hybrid DFT (HSE06) gives the (010) surface of YbH2O2Cl (P21/m) (7.0 Å film) (remark: 4f levels left out) a valence band maximum below the vacuum level of 8.1 eV.
TASK gives the (10-11) surface of MgBe2N2 (P-3m1) (11.4 Å film) a valence band maximum below the vacuum level of 3.7 eV.